Calculated properties

At the DFT (PBE) level, In substituting for Rh in RhO2 in P42/mnm (1 in 8) shows a density of states within about 0.4 eV of the Fermi energy of 0.592 states/eV per atom. At the DFT (PBEsol) level, the (11-20) surface of NiAs-type CrSb in P63/mmc (4.0 Å film) shows a density of states within about 0.4 eV of the Fermi energy of 0.549 states/eV per atom, a spin polarization near the Fermi level of 58.63 % and a largest atomic spin magnetic moment of 3.247 μ_B. At the DFT (r2SCAN) level, Hf2Ti3CN4 in R3m shows a density of states within about 0.4 eV of the Fermi energy of 0.344 states/eV per atom. At the DFT-LDA level, arsenic incorporated on the sulfur sublattice in TaMoS2Se2 in P-6m2 (on 1 of 8 sublattice sites) shows a density of states within about 0.4 eV of the Fermi energy of 0.458 states/eV per atom. According to DFT (r2SCAN), Hf2ZrW3N6 in P3 has a density of states within about 0.4 eV of the Fermi energy of 0.146 states/eV per atom and a formation energy referenced to the P-6 phases of HfWN2 and ZrWN2 of 2.448 meV atom⁻¹. At the RPBE level, TiMoC2 in R-3m shows a density of states within about 0.4 eV of the Fermi energy of 0.355 states/eV per atom. At the optB88-vdW level, HfZrSe3Te in P21/m shows a density of states within about 0.4 eV of the Fermi energy of 0.181 states/eV per atom. At the RPBE level, platinum incorporated on the copper sublattice in cubic Laves phase MgCu2 (on 1 of 16 sublattice sites) shows a density of states within about 0.4 eV of the Fermi energy of 0.369 states/eV per atom. According to r2SCAN+rVV10, Ti3CN2 in P-3m1 has a density of states within about 0.4 eV of the Fermi energy of 0.334 states/eV per atom. At the DFT (PBE) level, neutral antisite nickel on the platinum sublattice in PtNi2 in P-3m1 (cell size N_atoms = 27) shows a density of states within about 0.4 eV of the Fermi energy of 1.492 states/eV per atom, a spin polarization near the Fermi level of -63.16 %, a net μ_spin per cell of 15.26 μ_B and a largest atomic spin magnetic moment of 0.771 μ_B. At the DFT (PBEsol) level, InGa3N3As in Cm shows a density of states within about 0.4 eV of the Fermi energy of 0.145 states/eV per atom. According to DFT (PBEsol), zinc incorporated on the nickel sublattice in IrCo2NiAl4 in P4/mmm (on 1 of 4 sublattice sites) has a density of states within about 0.4 eV of the Fermi energy of 0.395 states/eV per atom, a spin polarization near the Fermi level of 7.61 % and a largest atomic spin magnetic moment of 0.487 μ_B. According to PBE+D3(BJ), Sb substituting for Mo (site 2 of 2) in ZrNbMo2S8 in P3m1 (1 in 6) has a density of states within about 0.4 eV of the Fermi energy of 0.369 states/eV per atom. At the DFT (PBEsol) level, Fe5Co4Pd in P4/mmm shows a density of states within about 0.4 eV of the Fermi energy of 0.860 states/eV per atom, a spin polarization near the Fermi level of -64.20 % and a largest atomic spin magnetic moment of 2.842 μ_B. At the DFT (PBEsol) level, aluminum incorporated on the silicon sublattice (site 2 of 3) in ordered PtGe0.25Si0.75 in Pm (on 1 of 12 sublattice sites) shows a density of states within about 0.4 eV of the Fermi energy of 0.247 states/eV per atom. At the DFT (PBE) level, a neutral W vacancy in WSiC2 in P63mc (32-atom cell) shows a density of states within about 0.4 eV of the Fermi energy of 0.356 states/eV per atom. According to PBE+D3(BJ), P substituting for S in PtSSe in P-3m1 (1 in 8) (remark: doubtful: the average over energy may be far from the value at the Fermi level itself, and can even change the other way) has a density of states within about 0.4 eV of the Fermi energy of 0.202 states/eV per atom. According to SCAN, LiZr2Sb3 in P-4m2 has a density of states within about 0.4 eV of the Fermi energy of 0.464 states/eV per atom. At the DFT (r2SCAN) level, Ni2B in I4/mcm shows a density of states within about 0.4 eV of the Fermi energy of 0.619 states/eV per atom. At the DFT (PBEsol) level, antimony incorporated on the bismuth sublattice in CsBi2 in Fd-3m (on 1 of 16 sublattice sites) (remark: doubtful) shows a density of states within about 0.4 eV of the Fermi energy of 0.469 states/eV per atom. According to r2SCAN+D3(BJ)-ATM, ordered AuAl1.25Ga0.75 in P-43m has a density of states within about 0.4 eV of the Fermi energy of 0.274 states/eV per atom. According to DFT-LDA, ScGeSbTe4 in R3m (remark: doubtful) has a density of states within about 0.4 eV of the Fermi energy of 0.145 states/eV per atom. At the DFT (r2SCAN) level, antimony incorporated on the silicon sublattice (6-fold site) in PdNiSi2 in P21/m (on 1 of 16 sublattice sites) shows a density of states within about 0.4 eV of the Fermi energy of 0.323 states/eV per atom. At the DFT-LDA level, the (110) surface of ZrGeSi in F222 (6.6 Å film) shows a density of states within about 0.4 eV of the Fermi energy of 0.546 states/eV per atom. According to DFT (r2SCAN), PdPt7Ge4Si4 in Cm has a density of states within about 0.4 eV of the Fermi energy of 0.235 states/eV per atom. At the PW91 level, TiTaO4 in I41md shows a density of states within about 0.4 eV of the Fermi energy of 0.492 states/eV per atom. According to DFT (PBE), Sn substituting for Ge (site 5 of 6) in Ge6SiC in P3m1 (1 in 24) has a density of states within about 0.4 eV of the Fermi energy of 0.118 states/eV per atom. At the DFT (r2SCAN) level, silicon incorporated on the boron sublattice in InAl2BSb4 in R3m (on 1 of 4 sublattice sites) shows a density of states within about 0.4 eV of the Fermi energy of 0.093 states/eV per atom. According to DFT (PBE), a neutral vacant molybdenum site (site 1 of 2) in TiMoN2 in P3m1 (cell size N_atoms = 32) has a density of states within about 0.4 eV of the Fermi energy of 0.476 states/eV per atom. According to DFT (PBEsol), Ga substituting for Si in CrB-type CaSi in Cmcm (1 in 16) has a density of states within about 0.4 eV of the Fermi energy of 0.415 states/eV per atom. At the DFT-LDA level, antimony incorporated on the tin sublattice in ordered Sn0.25Si0.25Ge0.5 in P3m1 (on 1 of 9 sublattice sites) shows a density of states within about 0.4 eV of the Fermi energy of 0.136 states/eV per atom. According to r2SCAN+D3(BJ)-ATM, Sb substituting for Se (site 1 of 3) in SnPtSSe3 in P3m1 (1 in 12) has a density of states within about 0.4 eV of the Fermi energy of 0.237 states/eV per atom.